Within LDA, NNiSiSr (P4/nmm) (lattice fixed to that of SrNiGeN) (remark: doubtful) is found to have a density of states within about 0.2 eV of the Fermi level of 0.331 states/eV per atom.
BaCa2Mg intermetallic (P4/mmm) was studied in r2SCAN-L, where its density of states within about 0.2 eV of the Fermi level equals 1.321 states/eV per atom and its mean Fermi velocity equals 2.685 10⁵ m/s.
Within HSE06+D3(BJ), Se4Sn3Te2 (P3m1) (under 3 GPa pressure) is found to have a density of states within about 0.2 eV of the Fermi level of 0.095 states/eV per atom.
Within HSE06, Pt7Ag (Fm-3m) (on the lattice of Pt7Ni) (remark: doubtful) is found to have a density of states within about 0.2 eV of the Fermi level of 0.795 states/eV per atom.